1. phosphorus interstitial in the subsurface region of Pd(100), 1.6 P nm⁻², minimum-energy subsurface site no deeper than 2.15 Å: r²SCAN+rVV10 on rescaled rev-vdW-DF2 geometries (remark: the same calculation in rev-vdW-DF2 missed its lab check on pure metals; a host atom moved far off its site; metastable, as a structure with a displaced host atom lies lower) ΔE_abs for PH3(g) → P(abs) + 3/2 H2(g) (negative if exothermic) -2.00 eV, energy relative to adsorbed P 1.08 eV
2. gallium zinc oxide (amorphous, 1 Ga per 5 Zn), O atom (neighbours Zn at 1.96 Å (which has 4 O), Zn at 2.03 Å (4 O), Zn at 2.05 Å (4 O), Zn at 2.10 Å (4 O)), pristine structure from quench run 2, 1 eV line broadening, absolute energy scale set by the measured peak of ZnO: LAK with a full core hole on r²SCAN geometries (remark: not checked against measurements; a learned potential made the glass) oxygen K-edge photoabsorption cross section at peak 1 of 2 1.10 Mb, σ_abs at O K-edge peak 2 of 2 0.75 Mb
3. bare Ru(0001), surface Ru atom (bonded to 9 Ru, and to C and Ru of the adsorbate; level with the adsorbate-free surface's top heavy atom) beside reacted Ru(EtCp)2 (rearranged), coverage 0.99 per nm²: PBEsol ΔSCF on r²SCAN+rVV10 geometries (remark: its lab check passed, but had no case like this; other products may be lower) Ru 3d5/2 core-level binding energy relative to EF (calibrated against one experimental peak) 279.80 eV, Ru 3d5/2 CLS relative to the substrate component -0.20 eV
4. an adatom of Nb on free-standing monolayer 2H-WSe2: hybrid DFT (HSE06) (remark: the same atoms are lower as another defect; such sites, shapes and spins missed their lab check) total magnetic moment (spin only) in charge state -1 0.0 Bohr magnetons, minimum Nb–W distance for defect charge -1 2.39 Å, Bader charge on Nb (q = -1) 1.05 e